First-principles data

compound  space group  case  theory  remark  result
amorphous 3:1:2 indium-gallium-zinc oxide  -  O atom (bonded to 2 In and 2 Zn at 2.02 to 2.23 Å), quenched structure 2, no defects  LAK on r2SCAN geometries  such values missed their lab check; a learned potential made the glass  ¹⁷O quadrupole coupling C_Q (eQV_zz/h) 3.75 MHz
bare TiN(100) surface  -  reaction [C4H10O3Si]H* + MoCl5 → [C4H10O3Si]MoCl4* + HCl at a full inhibitor layer of butyltrihydroxysilane (bound by Si(nBu)(OH)3 → SiC4H11O3* + ½ H2; 5.6 per nm²), less one molecule per cell,, 1.78 nm² supercell  rev-vdW-DF2//r2SCAN+rVV10  not checked against measurements  transition-state energy relative to the separated reactants 0.76 eV; ΔE, separated reactants → adsorbed products 0.32 eV; net reaction energy with reactants and products at infinite separation 0.66 eV
clean Ru(0001)  -  reaction Ru(PhEt)(Et-chd) → Ru(PhEt)* + Et-chd* (Ru(PhEt)(Et-chd) = (1-ethyl-1,4-cyclohexadiene)(ethylbenzene)ruthenium) at a full inhibitor layer of butylphosphonic acid (bound by BuPO3H2 → PC4H10O3* + ½ H2; 5.7 per nm²), 1.57 nm² surface unit cell, gas-phase pressure of 10 Pa  transition-state theory on rev-vdW-DF2//r2SCAN+rVV10  not checked against measurements; a surface atom is drawn up, over an unknown barrier; crowded by its periodic images; from a constrained structure, not a true saddle; its electronic state is in doubt; the final products' energy is unknown; the reference layer relaxed to a lower form; with estimated vibrations  log10(net TOF / s⁻¹) at 150 °C, without competing reactions -81.1; log10(net TOF / s⁻¹) at 250 °C, without competing reactions -65.6; log10(net TOF / s⁻¹) at 350 °C, without competing reactions -55.1
H/Ge(110) surface, H-covered everywhere but the reaction site  -  reaction SbH3(g) → SbH2* + H* (dissociative adsorption) at two bonded surface atoms (bare Ge and bare Ge), 1.36 nm² surface cell  HSE06-D3(BJ)//r2SCAN+rVV10  not checked against measurements  adsorption energy before reaction (negative if bound) -0.91 eV; E_rxn (product vs. separated reactants) -2.27 eV
the gas-phase reaction Al(CH3CH2CH2CH2)(CH3)2 → Al(C2H5)(CH3)2 + C2H4  -  -  transition-state theory on CCSD(T)//PBE0-D3(BJ) with Lindemann falloff  the same calculation in ωB97M-V missed its lab check on main-group rates  common logarithm of the gas-phase rate coefficient in s⁻¹ at 300 °C, N2 pressure 100 Pa -2.2
amorphous 4:2:3 indium-gallium-zinc oxide  -  16 Ga atoms, quenched structure 2, no defects  LAK on r2SCAN geometries  such values missed their lab check; a learned potential made the glass  mean absolute ⁷¹Ga NQCC (C_Q) over all Ga nuclei 15.4 MHz; mean absolute ⁷¹Ga quadrupolar coupling constant C_Q over the 12 sites coordinated by 4 O atoms 14.9 MHz; mean absolute ⁷¹Ga quadrupolar coupling constant C_Q over the 4 sites coordinated by 5 O atoms 17.2 MHz
aq. HO2⁻ oxidation of SiH2(OH)-Ge(GeH3)3 (Si-Ge bond, cluster model for SiGe)  -  1 M etchant, +3 explicit H2O, multi-step oxidation  PBE0-D3(BJ)/SMD//B3LYP-D4  this method missed its lab check; ωB97M-V's barriers for Ge and SiGe are far above those from measured etch rates  free energy of activation ΔG_act (25 °C, max. rise from reactants or any prior minimum) 34.9 kJ/mol; log10 of the pseudo-first-order Eyring rate constant per bond in s⁻¹ at 25 °C and 1 mol/L etchant 6.7
C  Fd-3m  interstitial B, neutral, 1 unpaired electron, 1e20 defects/cm³  PBEsol (partly with r2SCAN force constants) + T-matrix and Boltzmann transport  the same calculation in r2SCAN missed its lab check; leaves out scattering by the defect's spin or reorientation; from a small supercell, whose images affect the defect strongly  average inverse phonon lifetime due to defects at 4 THz 0.89 ns⁻¹; average inverse phonon lifetime due to defects at 6 THz 7.8 ns⁻¹; average inverse phonon lifetime due to defects at 8 THz 120 ns⁻¹; average inverse phonon lifetime due to defects at 12 THz 120 ns⁻¹; average inverse phonon lifetime due to defects at 16 THz 160 ns⁻¹; average inverse phonon lifetime due to defects at 24 THz 110 ns⁻¹